Crystal; Symmetry; System; Theory; Mean outward relaxation of the nearest neighbours around the defect [Å]; Maximum displacement of a host atom from its unrelaxed position [Å]
Nb2W2S3Se5; #6; neutral vacant W site (next to 2 S and 4 Se), cell size N_atoms = 24; r2SCAN+D3(BJ); 0.097; 0.520
Zr3NbGa2C2; P3m1; neutral C vacancy (next to 6 Zr), 32-atom cell; r2SCAN; 0.060; 0.118
Y2PtGa8; #123; neutral vacant Pt site, cell size N_atoms = 44; r2SCAN; -0.164; 0.164
InGa2AsSb2; #156; neutral As on the Sb site (next to 4 Ga), cell size N_atoms = 24; r2SCAN; -0.120; 0.124
cesium hexachloroselenate; #225; neutral vacant Se site, cell size N_atoms = 36; r2SCAN; -0.130; 0.763
Ga8TeSe6S; P3m1; neutral Se vacancy (site 5 of 6), 48-atom cell; r2SCAN+D3(BJ); -0.395; 0.395
CdHgSeTe; #156; neutral Te on the Cd site (next to 4 Se), cell size N_atoms = 32; r2SCAN; 0.146; 0.503
Zr2TiS4Se2; #8; neutral Se on the S site (site 3 of 4), cell size N_atoms = 36; r2SCAN+D3(BJ); 0.033; 0.042